formula  symmetry  case  method  remark  result
Te$_4$O$_9$  R-3  S replacing O, Wyckoff site 18f, x = 0.03, y = 0.18, z = 0.9  hybrid DFT (HSE06)  -  (4+/2+) charge transition level above the VBM 1.41 eV; (4+/2+) charge transition level below the CBM 2.17 eV; (2+/0) charge transition level above the VBM 1.41 eV; (2+/0) charge transition level below the CBM 2.16 eV
D0c Pt$_3$Al (101) surface  -  outermost layer Pt, subsurface PtAl  DFT (r2SCAN)  -  work function Φ 5.15 eV
Tl$_4$SnS$_3$  P4/ncc  -  r²SCAN+rVV10  -  Sn–S nearest-neighbor distance 2.51 angstrom; Tl–S nearest-neighbor distance 2.87 angstrom
ilmenite-type MgSnO3  R-3  self-trapped electron  DFT (r2SCAN)  no self-trapped carrier was found  self-trapping energy 0.00 eV
V$_{0.75}$Mo$_{2.25}$Si  Pm-3n  configurationally random alloy  DFT (r2SCAN)  -  volume 14.1 A^3/atom
LaZn$_2$PN$_4$ (102) surface  I-42m  outermost layer N, subsurface N and LaZn$_2$P, from the bulk band edges  hybrid DFT (HSE06)  -  IP 4.78 eV
InGaAlSb$_3$  Imm2  Mg replacing Ga, growth conditions giving the lowest defect formation energy  r²SCAN+rVV10 with HSE06 band edges  -  defect formation enthalpy with the Fermi energy at midgap 0.25 eV
CsNb(PO$_4$)$_2$ (001) surface  C2/m  outermost layer a half layer of Cs, subsurface O, from the bulk band edges  hybrid DFT (HSE06)  -  IP 6.67 eV